compound	space group	system	method	remark	result
Ag9Ga2Sn16	Cm	far pair	HSE06	-	DOS within ~0.4 eV of EF 0.347 states/eV per atom
O12ScY7	Pm	-	MACE-MPA-0 (machine-learned potential)	-	Γ-point frequency of the computational cell's topmost phonon branch 592.1 cm^-1
zinc gallate spinel	-	zirconium replacing gallium, 1 out of 8	rev-vdW-DF2	-	computed maximum bandgap in the neighbourhood of the Fermi energy 2.323 eV; computed occupied-unoccupied gap 0.000 eV
Cu2Ga7Y3	R-3m	neutral gallium-site vacancy (6-fold site), relative to the pure elements, supercell of 48 atoms	optB88-vdW	doubtful: it includes the strain energy of another functional's geometry	defect formation energy 0.9 eV
HfTiPt2S8	P2/m	-	r2SCAN+D3(BJ)	-	computed energy gap 0.8 eV
CuOSSc	P4/nmm	(100) slab, 10.8 Å thick layer	r2SCAN	doubtful: the cells may differ in a second way, such as a distortion that only some of them made, so their differences needn't come from the stated change	γ_surf 0.8 J m-2
Cu2GeSeTe2	Imm2	(100) slab, 6.4 Å thick layer	HSE06	doubtful: it includes the strain energy of another functional's geometry	γ_surf 0.3 J m-2
LaPtI	P-3m1	-	r2SCAN+D3(BJ)	-	computed energy gap 1.2 eV
beta-CCuNS	R3m	niobium replacing copper, 1 out of 8	SCAN0	-	computed occupied-unoccupied gap 2.142 eV
NPdVZr2	P4/mmm	-	PBEsol	-	DOS within ~0.4 eV of EF 0.855 states/eV per atom
CoPt2Cu	-	(110) film, about 8 Å thick	LDA	-	vacuum work function 5.4 eV
IrBiO4	P-1	neutral Ir-on-Bi antisite, 36-atom cell	r2SCAN+SOC	-	DOS within ~0.4 eV of EF 0.474 states/eV per atom
Al3Ca3Ge2Zn	P31m	copper replacing germanium, 1 out of 6	OFR2	-	DOS within ~0.4 eV of EF 0.326 states/eV per atom
Cu3MoSe4	P-43m	phosphorus replacing selenium, 1 out of 16	PBEsol	-	ΔE_sub -0.2 eV
AsScY	P4/nmm	(101) slab, 10.8 Å thick layer	r2SCAN	-	DOS within ~0.2 eV of EF 1.129 states/eV per atom
Cd8S5Te3	Cm	neutral S vacancy (site 2 of 5), 32-atom cell, from the pure elements	r2SCAN+D4+SOC	doubtful: it includes the strain energy of another functional's geometry	defect formation energy 3.3 eV
stannite-type Cu2HgSiTe4	-	antimony replacing tellurium, 1 out of 16	SevenNet-l3i5 (machine-learned potential)	-	ΔE_sub 0.6 eV
AlO6Sc3	C2/m	zirconium replacing scandium (5-fold site), 1 out of 12	HSE06	-	ΔE_sub 1.9 eV
AlCaLaS4	P2_1/m	-	SevenNet-l3i5 (machine-learned potential)	-	volume per atom 24 A^3/atom
NaSSeY	R3m	-	HISS	-	computed maximum bandgap in the neighbourhood of the Fermi energy 3.286 eV; computed occupied-unoccupied gap 3.286 eV
AsSr	P-6m2	(11-20) slab, 7.2 Å thick layer	r2SCAN	-	computed energy gap 0.0 eV
ordered SrZr0.5Ti0.5O3	C2/m	neutral zirconium-site vacancy, relative to the pure elements, supercell of 40 atoms	vdW-DF-cx	doubtful: it includes the strain energy of another functional's geometry	defect formation energy 16.0 eV
La3MnGaSe7	P63	-	SOGGA	not the ground state	largest atomic spin magnetic moment 4.210 Bohr magnetons
ordered Ba2.5Ca0.5Mg2	P4/mmm	(101) slab, 4.2 Å thick layer	BEEF-vdW	doubtful: it includes the strain energy of another functional's geometry	γ_surf 0.5 J m-2
ordered Cd0.25Zn0.75S0.5Te0.5	P3m1	(11-20) slab, 6.2 Å thick layer	HISS+SOC	-	electron affinity χ 3.3 eV
ordered MoS0.5SeTe0.5	P-6m2	neutral molybdenum-on-selenium antisite (site 1 of 2), relative to the pure elements, supercell of 36 atoms	r2SCAN+rVV10	-	defect formation energy 4.7 eV
Mn2Fe5Co	I4mm	(100) surface, 3.9 Å film	PBEsol	doubtful	DOS within ~0.2 eV of EF 1.112 states/eV per atom; spin polarization ratio near the Fermi energy -32.40 %; largest atomic spin magnetic moment 3.336 Bohr magnetons
AlCo2Ge	P4/mmm	-	LDA	-	DOS within ~0.4 eV of EF 0.541 states/eV per atom
orthorhombic cobalt diselenide	-	aluminum replacing cobalt, 1 out of 8	LDA	-	DOS within ~0.4 eV of EF 0.691 states/eV per atom
AlInN6Sc4	P3m1	carbon replacing nitrogen (site 1 of 6), 1 out of 24	r2SCAN+rVV10	-	ΔE_sub 4.3 eV
Ca2CuP2Pd	Amm2	-	EV93	doubtful	DOS within ~0.4 eV of EF 0.250 states/eV per atom
C2SiTi	Pmc2_1	(010) slab, 11.9 Å thick layer	r2SCAN	-	electron affinity χ 3.3 eV